Relaxed structures from a DFT study of these cases:
- a 2-atom Zn cluster on Si(100)-(2×1), with one H on each dimer atom
- a single Zn adatom on Si(100)-(2×1), with one H on each dimer atom
- a 3-atom Zn cluster on Si(100)-(2×1), with one H on each dimer atom
- a 4-atom Zn cluster on Si(100)-(2×1), with one H on each dimer atom
- a 5-atom Zn cluster on Si(100)-(2×1), with one H on each dimer atom
- a 6-atom Zn cluster on Si(100)-(2×1), with one H on each dimer atom

They can include metastable forms and reference structures, such as a clean host or a free molecule. Learned potentials proposed many of the starting structures, and made any amorphous part.

A slab (H24Si56Zn6), relaxed in r2SCAN+rVV10 with the first 32 atoms held:
86
Lattice="10.8715 0 0 0 10.8715 0 0 0 28.8" pbc="T T F"
H 0.804 0.807 2.006
H 6.238 0.805 2
H 1.911 1.913 2.006
H 7.349 1.916 2
H 3.522 3.525 2.006
H 8.956 3.523 2
H 4.629 4.631 2.006
H 10.066 4.633 2
H 0.802 6.241 2
H 6.24 6.243 2.006
H 7.347 7.349 2.006
H 1.913 7.351 2
H 3.52 8.959 2
H 8.958 8.961 2.006
H 4.631 10.069 2
H 10.064 10.067 2.006
Si -0.001 0.001 2.928
Si 5.434 0.001 2.928
Si 2.716 2.719 2.928
Si 8.152 2.719 2.928
Si -0.001 5.437 2.928
Si 5.434 5.437 2.928
Si 2.716 8.155 2.928
Si 8.152 8.155 2.928
Si 4.076 1.36 4.287
Si 9.511 1.36 4.287
Si 1.358 4.078 4.287
Si 6.793 4.078 4.287
Si 4.076 6.796 4.287
Si 9.511 6.796 4.287
Si 1.358 9.514 4.287
Si 6.793 9.514 4.287
Si 8.129 0.025 5.643
Si 5.457 2.697 5.643
Si 10.846 2.743 5.642
Si 8.175 5.414 5.642
Si 2.694 5.461 5.645
Si 0.023 8.131 5.643
Si 5.41 8.178 5.644
Si 2.741 10.848 5.642
Si 1.358 1.36 6.913
Si 4.078 4.079 6.92
Si 6.791 6.793 6.917
Si 9.512 9.513 6.916
Si 6.791 1.36 7.083
Si 9.511 4.08 7.082
Si 1.36 6.799 7.087
Si 4.073 9.512 7.086
Si 0.002 -0.001 8.23
Si 2.718 2.716 8.23
Si 5.434 5.439 8.24
Si 8.153 8.152 8.227
Si 5.432 0.001 8.482
Si 8.146 2.725 8.48
Si 10.87 5.439 8.482
Si 2.716 8.156 8.494
Si 9.583 1.286 9.709
Si 3.996 1.434 9.725
Si 1.438 4.003 9.717
Si 6.717 4.157 9.733
Si 4.154 6.72 9.737
Si 9.434 6.874 9.721
Si 6.865 9.429 9.714
Si 1.278 9.596 9.736
Si 0.501 2.21 10.926
Si 4.923 3.223 10.942
Si 7.651 5.948 10.948
Si 8.657 10.367 10.922
Si 2.211 0.512 10.96
Si 3.221 4.927 10.951
Si 5.947 7.649 10.956
Si 10.36 8.66 10.953
H 2.605 0.138 12.349
H 0.056 2.714 12.29
H 5.314 2.846 12.342
H 2.836 5.296 12.346
H 8.042 5.566 12.341
H 10.74 8.258 12.338
H 8.141 10.822 12.282
H 5.579 8.034 12.351
Zn 10.394 0.433 13.791
Zn 9.549 3.115 14.102
Zn 7.598 1.03 14.162
Zn 7.019 3.533 14.268
Zn 8.621 9.554 14.346
Zn 1.101 2.332 14.44

A slab (H24Si56Zn6), relaxed in r2SCAN+rVV10 with the first 32 atoms held:
86
Lattice="10.8715 0 0 0 10.8715 0 0 0 28.8" pbc="T T F"
H 0.804 0.807 2.006
H 6.238 0.805 2
H 1.911 1.913 2.006
H 7.349 1.916 2
H 3.522 3.525 2.006
H 8.956 3.523 2
H 4.629 4.631 2.006
H 10.066 4.633 2
H 0.802 6.241 2
H 6.24 6.243 2.006
H 7.347 7.349 2.006
H 1.913 7.351 2
H 3.52 8.959 2
H 8.958 8.961 2.006
H 4.631 10.069 2
H 10.064 10.067 2.006
Si -0.001 0.001 2.928
Si 5.434 0.001 2.928
Si 2.716 2.719 2.928
Si 8.152 2.719 2.928
Si -0.001 5.437 2.928
Si 5.434 5.437 2.928
Si 2.716 8.155 2.928
Si 8.152 8.155 2.928
Si 4.076 1.36 4.287
Si 9.511 1.36 4.287
Si 1.358 4.078 4.287
Si 6.793 4.078 4.287
Si 4.076 6.796 4.287
Si 9.511 6.796 4.287
Si 1.358 9.514 4.287
Si 6.793 9.514 4.287
Si 8.134 0.017 5.641
Si 5.451 2.7 5.641
Si 10.847 2.737 5.648
Si 8.17 5.413 5.648
Si 2.701 5.457 5.639
Si 0.018 8.139 5.639
Si 5.417 8.177 5.643
Si 2.739 10.855 5.643
Si 1.356 1.357 6.928
Si 4.079 4.082 6.93
Si 6.79 6.795 6.929
Si 9.515 9.518 6.93
Si 6.784 1.351 7.067
Si 9.501 4.068 7.085
Si 1.371 6.809 7.06
Si 4.091 9.529 7.068
Si 2.712 2.723 8.241
Si 8.156 8.151 8.242
Si 5.426 5.451 8.257
Si 0.013 10.864 8.256
Si 0.007 5.445 8.44
Si 5.44 0.007 8.497
Si 8.127 2.693 8.48
Si 2.739 8.177 8.456
Si 1.424 4.041 9.699
Si 9.475 6.862 9.699
Si 9.575 1.284 9.756
Si 4.012 1.463 9.778
Si 6.717 4.141 9.756
Si 4.153 6.782 9.772
Si 6.896 9.45 9.779
Si 1.344 9.591 9.771
Si 0.472 2.287 10.939
Si 3.173 5.005 10.947
Si 7.72 5.91 10.939
Si 10.438 8.611 10.946
Si 2.17 0.588 10.964
Si 4.861 3.308 10.959
Si 6.021 7.608 10.964
Si 8.742 10.299 10.96
Zn 5.006 10.444 11.458
Zn 3.164 8.602 11.57
Zn 8.293 2.86 11.714
H 0.127 2.654 12.349
H 2.776 5.34 12.346
H 8.088 5.564 12.349
H 10.774 8.214 12.346
H 2.425 0.307 12.419
H 5.138 2.992 12.404
H 5.741 7.864 12.419
H 8.427 10.576 12.404
Zn 6.629 1.2 12.513
Zn 3.556 8.996 13.952
Zn 5.348 10.793 14.199

A slab (H24Si56Zn6), relaxed in r2SCAN+rVV10 with the first 32 atoms held:
86
Lattice="10.8715 0 0 0 10.8715 0 0 0 28.8" pbc="T T F"
H 0.804 0.807 2.006
H 6.238 0.805 2
H 1.911 1.913 2.006
H 7.349 1.916 2
H 3.522 3.525 2.006
H 8.956 3.523 2
H 4.629 4.631 2.006
H 10.066 4.633 2
H 0.802 6.241 2
H 6.24 6.243 2.006
H 7.347 7.349 2.006
H 1.913 7.351 2
H 3.52 8.959 2
H 8.958 8.961 2.006
H 4.631 10.069 2
H 10.064 10.067 2.006
Si -0.001 0.001 2.928
Si 5.434 0.001 2.928
Si 2.716 2.719 2.928
Si 8.152 2.719 2.928
Si -0.001 5.437 2.928
Si 5.434 5.437 2.928
Si 2.716 8.155 2.928
Si 8.152 8.155 2.928
Si 4.076 1.36 4.287
Si 9.511 1.36 4.287
Si 1.358 4.078 4.287
Si 6.793 4.078 4.287
Si 4.076 6.796 4.287
Si 9.511 6.796 4.287
Si 1.358 9.514 4.287
Si 6.793 9.514 4.287
Si 8.139 0.024 5.63
Si 5.449 2.705 5.634
Si 8.187 5.408 5.64
Si 2.682 5.464 5.645
Si 0.031 8.126 5.641
Si 5.396 8.184 5.639
Si 10.862 2.729 5.663
Si 2.731 10.857 5.658
Si 4.056 4.073 6.912
Si 6.792 6.798 6.88
Si 9.536 9.528 6.899
Si 1.368 1.359 6.983
Si 6.793 1.361 7.044
Si 9.545 4.091 7.092
Si 1.343 6.786 7.104
Si 4.044 9.502 7.096
Si 5.426 5.445 8.182
Si 8.159 8.167 8.16
Si 2.719 2.759 8.299
Si 0.028 10.813 8.289
Si 5.432 0.015 8.431
Si 8.166 2.713 8.432
Si 2.686 8.133 8.524
Si 0 5.446 8.551
Si 6.895 9.475 9.612
Si 9.604 1.286 9.748
Si 4.024 1.413 9.724
Si 6.727 4.176 9.656
Si 4.143 6.671 9.699
Si 9.386 6.926 9.693
Si 1.479 4.052 9.85
Si 1.235 9.504 9.859
Si 5.926 7.724 10.819
Si 4.947 3.251 10.886
Si 7.611 5.96 10.941
Si 8.626 10.36 10.932
Si 2.264 0.453 10.955
Si 0.584 2.173 10.967
Si 3.278 4.987 11.144
Si 10.259 8.606 11.13
Zn 8.614 2.987 11.43
H 5.484 8.344 12.111
H 5.457 2.893 12.301
H 8.135 10.784 12.283
H 2.656 0.151 12.364
H 0.229 2.437 12.397
Zn 8.848 4.893 12.855
Zn 4.656 5.837 12.981
Zn 9.334 7.316 12.962
H 2.438 7.956 13.01
H 10.216 5.69 13.197
H 3.001 8.4 13.215
Zn 6.677 4.131 13.501
Zn 6.955 6.705 13.566

A slab (H24Si56Zn6), relaxed in PBEsol with the first 32 atoms held:
86
Lattice="10.8715 0 0 0 10.8715 0 0 0 28.8" pbc="T T F"
H 0.804 0.807 2.006
H 6.238 0.805 2
H 1.911 1.913 2.006
H 7.349 1.916 2
H 3.522 3.525 2.006
H 8.956 3.523 2
H 4.629 4.631 2.006
H 10.066 4.633 2
H 0.802 6.241 2
H 6.24 6.243 2.006
H 7.347 7.349 2.006
H 1.913 7.351 2
H 3.52 8.959 2
H 8.958 8.961 2.006
H 4.631 10.069 2
H 10.064 10.067 2.006
Si -0.001 0.001 2.928
Si 5.434 0.001 2.928
Si 2.716 2.719 2.928
Si 8.152 2.719 2.928
Si -0.001 5.437 2.928
Si 5.434 5.437 2.928
Si 2.716 8.155 2.928
Si 8.152 8.155 2.928
Si 4.076 1.36 4.287
Si 9.511 1.36 4.287
Si 1.358 4.078 4.287
Si 6.793 4.078 4.287
Si 4.076 6.796 4.287
Si 9.511 6.796 4.287
Si 1.358 9.514 4.287
Si 6.793 9.514 4.287
Si 8.126 0.02 5.641
Si 5.451 2.694 5.641
Si 10.848 2.749 5.638
Si 8.184 5.413 5.637
Si 2.688 5.459 5.64
Si 0.021 8.125 5.637
Si 5.416 8.18 5.64
Si 2.742 10.856 5.641
Si 1.364 1.377 6.912
Si 4.06 4.07 6.913
Si 6.811 6.801 6.905
Si 9.505 9.498 6.907
Si 6.788 1.357 7.073
Si 9.519 4.083 7.082
Si 1.351 6.79 7.079
Si 4.082 9.522 7.072
Si -0.001 -0.001 8.189
Si 5.445 5.431 8.188
Si 2.7 2.735 8.265
Si 8.163 8.144 8.254
Si 2.718 8.158 8.448
Si 5.434 0.005 8.484
Si 8.152 2.718 8.454
Si 10.87 5.438 8.501
Si 9.58 1.269 9.667
Si 3.996 1.437 9.731
Si 6.715 4.149 9.68
Si 4.162 6.718 9.653
Si 6.868 9.437 9.725
Si 1.288 9.6 9.669
Si 1.409 4.018 9.788
Si 9.442 6.854 9.769
Si 2.203 0.496 10.931
Si 0.481 2.17 10.923
Si 4.939 3.236 10.922
Si 3.261 4.946 10.913
Si 7.609 5.933 10.926
Si 5.921 7.64 10.914
Si 10.382 8.685 10.909
Si 8.671 10.368 10.92
H 2.562 0.069 12.336
H 0.013 2.467 12.326
H 5.325 2.892 12.336
H 7.939 5.519 12.339
H 3.151 5.596 12.328
H 5.473 8.006 12.319
H 0.086 8.502 12.344
H 8.323 10.759 12.331
Zn 0.43 5.716 12.634
Zn 1.953 3.743 13.388
Zn 9.448 7.186 13.689
Zn 0.976 8.023 14.113
Zn 3.544 8.511 14.119
Zn 2.745 6.038 14.239

A slab (H24Si56Zn6), relaxed in rev-vdW-DF2 with the first 32 atoms held:
86
Lattice="10.8715 0 0 0 10.8715 0 0 0 28.8" pbc="T T F"
H 0.804 0.807 2.006
H 6.238 0.805 2
H 1.911 1.913 2.006
H 7.349 1.916 2
H 3.522 3.525 2.006
H 8.956 3.523 2
H 4.629 4.631 2.006
H 10.066 4.633 2
H 0.802 6.241 2
H 6.24 6.243 2.006
H 7.347 7.349 2.006
H 1.913 7.351 2
H 3.52 8.959 2
H 8.958 8.961 2.006
H 4.631 10.069 2
H 10.064 10.067 2.006
Si -0.001 0.001 2.928
Si 5.434 0.001 2.928
Si 2.716 2.719 2.928
Si 8.152 2.719 2.928
Si -0.001 5.437 2.928
Si 5.434 5.437 2.928
Si 2.716 8.155 2.928
Si 8.152 8.155 2.928
Si 4.076 1.36 4.287
Si 9.511 1.36 4.287
Si 1.358 4.078 4.287
Si 6.793 4.078 4.287
Si 4.076 6.796 4.287
Si 9.511 6.796 4.287
Si 1.358 9.514 4.287
Si 6.793 9.514 4.287
Si 8.13 0.021 5.654
Si 5.454 2.697 5.655
Si 10.848 2.744 5.653
Si 8.177 5.415 5.653
Si 2.693 5.459 5.654
Si 0.021 8.13 5.654
Si 5.413 8.178 5.654
Si 2.739 10.852 5.654
Si 1.36 1.365 6.937
Si 4.07 4.077 6.94
Si 6.798 6.798 6.937
Si 9.51 9.508 6.939
Si 6.792 1.359 7.099
Si 9.515 4.082 7.101
Si 1.355 6.794 7.103
Si 4.076 9.515 7.1
Si 10.87 0.003 8.253
Si 2.711 2.723 8.275
Si 5.437 5.437 8.254
Si 8.156 8.149 8.273
Si 5.434 0.001 8.511
Si 8.154 2.721 8.5
Si 0 5.438 8.522
Si 2.717 8.155 8.505
Si 9.585 1.288 9.748
Si 6.721 4.152 9.749
Si 4 1.433 9.765
Si 1.425 4.003 9.785
Si 4.156 6.723 9.751
Si 9.436 6.863 9.784
Si 6.866 9.438 9.764
Si 1.285 9.594 9.75
Si 2.21 0.504 10.994
Si 0.493 2.204 10.996
Si 4.943 3.219 10.987
Si 3.239 4.929 10.977
Si 7.638 5.932 10.996
Si 5.938 7.649 10.994
Si 10.362 8.677 10.975
Si 8.652 10.382 10.985
H 2.598 0.108 12.394
H 0.091 2.566 12.399
H 5.325 2.85 12.394
H 2.943 5.378 12.401
H 8.003 5.531 12.398
H 5.544 8.038 12.395
H 10.808 8.381 12.4
H 8.283 10.764 12.393
Zn 0.375 5.847 13.393
Zn 1.951 3.871 14.437
Zn 3.029 6.423 14.515
Zn 9.291 7.418 14.467
Zn 0.964 8.506 14.503
Zn 3.656 9.111 14.506

A slab (H24Si56Zn6), relaxed in PBEsol with the first 32 atoms held:
86
Lattice="10.8715 0 0 0 10.8715 0 0 0 28.8" pbc="T T F"
H 0.804 0.807 2.006
H 6.238 0.805 2
H 1.911 1.913 2.006
H 7.349 1.916 2
H 3.522 3.525 2.006
H 8.956 3.523 2
H 4.629 4.631 2.006
H 10.066 4.633 2
H 0.802 6.241 2
H 6.24 6.243 2.006
H 7.347 7.349 2.006
H 1.913 7.351 2
H 3.52 8.959 2
H 8.958 8.961 2.006
H 4.631 10.069 2
H 10.064 10.067 2.006
Si -0.001 0.001 2.928
Si 5.434 0.001 2.928
Si 2.716 2.719 2.928
Si 8.152 2.719 2.928
Si -0.001 5.437 2.928
Si 5.434 5.437 2.928
Si 2.716 8.155 2.928
Si 8.152 8.155 2.928
Si 4.076 1.36 4.287
Si 9.511 1.36 4.287
Si 1.358 4.078 4.287
Si 6.793 4.078 4.287
Si 4.076 6.796 4.287
Si 9.511 6.796 4.287
Si 1.358 9.514 4.287
Si 6.793 9.514 4.287
Si 8.133 0.017 5.638
Si 5.451 2.7 5.638
Si 10.845 2.739 5.645
Si 8.172 5.412 5.645
Si 2.699 5.457 5.635
Si 0.019 8.137 5.635
Si 5.417 8.178 5.638
Si 2.74 10.855 5.638
Si 1.356 1.357 6.921
Si 4.076 4.081 6.923
Si 6.79 6.794 6.921
Si 9.514 9.514 6.923
Si 6.787 1.353 7.06
Si 9.501 4.067 7.082
Si 1.368 6.806 7.055
Si 4.095 9.533 7.059
Si 2.708 2.725 8.236
Si 5.42 5.455 8.245
Si 8.158 8.146 8.237
Si 0.017 10.858 8.244
Si 0.005 5.443 8.439
Si 2.74 8.178 8.434
Si 5.445 0.011 8.488
Si 8.127 2.694 8.473
Si 9.577 1.277 9.733
Si 1.423 4.039 9.7
Si 6.711 4.144 9.733
Si 9.472 6.861 9.7
Si 4.022 1.469 9.756
Si 4.146 6.789 9.753
Si 6.902 9.461 9.757
Si 1.351 9.585 9.752
Si 2.189 0.576 10.937
Si 0.476 2.269 10.925
Si 4.867 3.308 10.94
Si 3.177 5.01 10.935
Si 7.703 5.914 10.925
Si 6.011 7.627 10.937
Si 10.443 8.615 10.935
Si 8.742 10.305 10.94
Zn 4.907 10.344 11.371
Zn 8.424 2.989 11.593
Zn 3.047 8.485 11.564
Zn 6.664 1.233 11.928
H 2.785 5.358 12.347
H 10.791 8.224 12.347
H 2.46 0.274 12.405
H 0.119 2.625 12.351
H 5.163 2.972 12.394
H 8.059 5.558 12.351
H 5.709 7.899 12.405
H 8.407 10.601 12.394
Zn 3.841 9.293 13.783
Zn 5.66 0.234 14.011

A slab (H24Si56Zn6), relaxed in rev-vdW-DF2 with the first 32 atoms held:
86
Lattice="10.8715 0 0 0 10.8715 0 0 0 28.8" pbc="T T F"
H 0.804 0.807 2.006
H 6.238 0.805 2
H 1.911 1.913 2.006
H 7.349 1.916 2
H 3.522 3.525 2.006
H 8.956 3.523 2
H 4.629 4.631 2.006
H 10.066 4.633 2
H 0.802 6.241 2
H 6.24 6.243 2.006
H 7.347 7.349 2.006
H 1.913 7.351 2
H 3.52 8.959 2
H 8.958 8.961 2.006
H 4.631 10.069 2
H 10.064 10.067 2.006
Si -0.001 0.001 2.928
Si 5.434 0.001 2.928
Si 2.716 2.719 2.928
Si 8.152 2.719 2.928
Si -0.001 5.437 2.928
Si 5.434 5.437 2.928
Si 2.716 8.155 2.928
Si 8.152 8.155 2.928
Si 4.076 1.36 4.287
Si 9.511 1.36 4.287
Si 1.358 4.078 4.287
Si 6.793 4.078 4.287
Si 4.076 6.796 4.287
Si 9.511 6.796 4.287
Si 1.358 9.514 4.287
Si 6.793 9.514 4.287
Si 8.132 0.019 5.651
Si 5.452 2.698 5.651
Si 10.848 2.737 5.657
Si 8.17 5.415 5.657
Si 2.704 5.455 5.651
Si 0.017 8.142 5.651
Si 5.417 8.175 5.654
Si 2.736 10.855 5.654
Si 1.354 1.355 6.952
Si 4.081 4.078 6.951
Si 6.789 6.793 6.952
Si 9.511 9.52 6.951
Si 6.782 1.349 7.087
Si 9.5 4.067 7.098
Si 1.374 6.812 7.077
Si 4.087 9.525 7.086
Si 2.722 2.712 8.272
Si 5.431 5.44 8.291
Si 8.146 8.16 8.272
Si 0.002 10.87 8.291
Si 5.433 0 8.52
Si 8.128 2.695 8.501
Si 0.01 5.448 8.46
Si 2.736 8.175 8.492
Si 1.422 4.035 9.723
Si 9.469 6.861 9.722
Si 9.553 1.29 9.793
Si 4.001 1.427 9.817
Si 6.723 4.119 9.793
Si 4.149 6.765 9.808
Si 6.861 9.439 9.816
Si 1.327 9.587 9.808
Si 2.137 0.594 11.004
Si 0.452 2.293 10.969
Si 4.872 3.269 11.004
Si 3.181 4.971 10.985
Si 7.728 5.891 10.968
Si 6.027 7.575 11.003
Si 10.405 8.619 10.985
Si 8.702 10.31 11.003
Zn 3.056 8.495 11.802
Zn 4.988 10.424 11.844
Zn 8.041 2.622 12.114
H 0.12 2.674 12.388
H 5.175 2.934 12.444
H 2.783 5.309 12.395
H 8.108 5.559 12.386
H 10.743 8.221 12.395
H 8.368 10.613 12.444
H 2.413 0.308 12.461
H 5.743 7.848 12.461
Zn 6.446 0.995 13.454
Zn 2.94 8.366 14.357
Zn 4.88 10.271 14.875
